Simulation summary

At the r²SCAN level, Fe3Ni (space group P63/mmc) shows a max. atomic moment of 2.97 μB, a magnetization of 2.32 T, a magnitude of the spin polarisation P at the Fermi energy of 66 % and a magnetic energy difference ΔE = E_other − E_FM (lowest-energy other order) of 102 meV per magnetic atom.

At the r²SCAN level, the titanium selenide TiSe5 (space group Cmcm, #63) shows a width of the photon-energy range with indefinite permittivity of 0.00 eV, a C*_ab of 10, a L* of 73, a CIELAB red–green component of 2, a CIE b* of 10 and a solar absorptance of a flat surface of 53 %.

At the Boltzmann equation in r2SCAN, with Ta's mass set to 92.9 level, corundum-type Mg4Ta2O9 (temperature: 300, mass of: Ta, mass: 92.9) shows an average lattice thermal conductivity at 300 K (BTE, r2SCAN) with the atomic mass of one element changed of 8.73 W/mK, a largest eigenvalue of κ_lat (r2SCAN, phonon BTE, T = 300 K, one element's mass altered) of 9.22 W/mK, a minimum over directions of the lattice thermal conductivity κ_l at 300 K from r2SCAN Boltzmann transport with mass substitution on one element of 8.48 W/mK, a r2SCAN-BTE phonon thermal conductivity anisotropy factor (highest/lowest direction) at 300 K after changing the atomic mass of one element of 1.09, a r2SCAN BTE isotope-pure κ_ph at T = 300 K, averaged over directions, with one element assigned a different mass of 8.82 W/mK and a r²SCAN BTE mode-averaged phonon linewidth normalized by frequency at 300 K with mass substitution on one element of 1.53 %.

According to r2SCAN+rVV10, CoPdSb2 (space group P-3m1) has a ΔE_f of -0.23 eV/atom.

According to r²SCAN, the indium tin antimonide InSnSb (space group P3m1, #156) has a width of the photon-energy range with indefinite permittivity of 0.00 eV, a C*_ab of 2, a L* of 91, a CIELAB red–green component of 0.00, a CIE b* of -2 and a lowest plasma energy ħω_p over all polarisations of 6.14 eV.

At the r²SCAN level, the titanium oxide Ti5O2 (space group C2/c, #15) shows a ρ of 4.98 g/cc, an energy above the convex hull of competing phases of 15 meV atom⁻¹, a cohesive energy of 5.87 eV/atom and a DOS at the Fermi level of 0.39 per eV per atom.

At the r²SCAN level, the titanium tin silicide Ti2SnSi3 (space group Pmmn, #59) shows a ρ of 5.13 g/cc, an energy above the convex hull of competing phases of 218 meV atom⁻¹, a cohesive energy of 4.76 eV/atom and a DOS at the Fermi level of 0.26 per eV per atom.

According to Boltzmann equation in r2SCAN, with S's mass set to 79, Li2EuGeS4 (space group I-42m) (temperature: 300, mass of: S, mass: 79.0) (remark: without scattering by spins) has a κ_L along b at 300 K (r2SCAN, phonon BTE, modified mass for one element) of 2.75 W/mK and a phonon thermal conductivity in the c direction at 300 K from the BTE with r2SCAN force constants and one element assigned a different mass of 2.07 W/mK.